Simulation summary

## HfO2 (hafnium(IV) oxide) [Pca21, no. 29], O_i-O_i, charge-state-specific ground-state geometry
HSE06 hybrid DFT results
remark: not checked against measurements
relaxation volume (charge -2, Fermi level at the valence band top): 14.3 Å³
relaxation volume (charge -2, Fermi level at the conduction band bottom): 11.4 Å³
slope of the formation energy with tensile biaxial strain in the (001) plane (charge -2, Fermi level at the valence band top): -70 meV/%
slope of the formation energy with tensile strain under uniaxial stress along [100] (charge -2, Fermi level at the valence band top): 19 meV/%

## germanium-I, C_Ge-F_i, charge-state-specific ground-state geometry
r2SCAN meta-GGA results
relaxation volume (charge +1, Fermi level at the valence band top): -9.2 Å³
relaxation volume (charge +1, Fermi level at the conduction band bottom): -1.7 Å³
slope of the formation energy with tensile biaxial strain in the (001) plane (charge +1, Fermi level at the valence band top, minimum over orientations): 31 meV/%
slope of the formation energy with tensile biaxial strain in the (001) plane (charge +1, Fermi level at the valence band top, maximum over orientations): 65 meV/%
slope of the formation energy with tensile strain under uniaxial stress along [110] (charge +1, Fermi level at the valence band top, minimum over orientations): -25 meV/%
slope of the formation energy with tensile strain under uniaxial stress along [110] (charge +1, Fermi level at the valence band top, maximum over orientations): 65 meV/%